DFT results

Compound, Space group, Method, Result, measured
La7Sr, Immm, r²SCAN, average volume per atom 40.7 A^3/atom, -
TaW2, P-3m1, r²SCAN, reflectivity (450 nm) 51 %; reflectivity (550 nm) 54 %; reflectivity (633 nm) 58 %; reflectivity (650 nm) 59 %, -
K2AcReN4, I-4, r²SCAN, Re–N nearest-neighbor distance 1.82 Å; Ac–N nearest-neighbor distance 2.45 Å; K–N nearest-neighbor distance 2.71 Å, -
Sc6Se5, C2/m, r²SCAN, average volume per atom 21.3 A^3/atom, -
Sc4PtGeO, Cmcm, r²SCAN, formation enthalpy -1.62 eV/atom, -
TaPd6Ag, P4/mmm, r²SCAN, electric field gradient (EFG) Vzz at tantalum nuclei -3.95 ×10²¹ V/m²; EFG asymmetry parameter η at the Ta site 0.00; magnitude of CQ(Ta) 303 MHz; frequency of the uppermost Ta NQR line 64.8 MHz; electric field gradient (EFG) Vzz at silver nuclei 1.82 ×10²¹ V/m²; EFG asymmetry parameter η at the Ag site 0.00, -
Cs2F12Hg3Y, R-3m, r²SCAN, unscreened Drude plasma energy 1.32 eV; lowest of the three principal unscreened plasma energies 0.04 eV; energy of the lowest-lying plasmon 1.25 eV; interband threshold energy Eib 0.45 eV; optical transparency window width ΔE above the plasmon 4.05 eV; αs (opaque sample) 86 %, -
emplectite (BiCuS2), -, r2SCAN+rVV10, G 26.6 GPa; Young's modulus 69.6 GPa; Poisson ratio (ν) 0.31; ρ_calc 6.48 g cm⁻³; bulk modulus (K) 60.8 GPa; universal elastic anisotropy index 0.20, density = 6.38 g/cm³ (emplectite)
Mg2Pd8Ta, C2/m, r²SCAN, N(EF) with SOC 0.51 per eV per atom, -
Br6Cs4Ge, R-3c, r2SCAN+rVV10 shifted to the HSE06 gap, static index of refraction (electronic only) 1.83; electronic contribution to the dielectric constant 3.35; real part of the complex refractive index at 589 nm 1.89; long-wavelength Δn 0.010; 589 nm birefringence 0.010; Vd 20, -
BaIrSi2, R-3m, r²SCAN, absorptive part of the interband relative permittivity at 3 eV 6.0; absorptive part of the interband relative permittivity at 5 eV 6.0, -
CaLa2Ni6, P6/mmm, r²SCAN, log-log slope of magnetic moment versus volume 1.11; bulk modulus (K) 87.2 GPa, -
Au2CdO4, I41/a, r²SCAN, energy spacing of the two uppermost valence bands 0.23 eV, -
Br6NaRbSn2, R3, r2SCAN + SOC, spin splitting ΔEVB 0.00 meV; valence-band linear Rashba/Dresselhaus spin-splitting coefficient 0.17 eV Å; CB spin splitting 210 meV; conduction band spin splitting parameter αc 1.4 eV Å, -
Ba5PSb2, C2/c, r2SCAN+rVV10, net spin moment μS from a spin-orbit calculation 0.98 μB per formula unit, -
Ba4In2Mg, R-3m, r²SCAN, G 9.8 GPa; Young's modulus 24.8 GPa; Poisson ratio (ν) 0.26; ρ_calc 4.31 g cm⁻³; bulk modulus (K) 17.5 GPa; universal elastic anisotropy index 0.72, -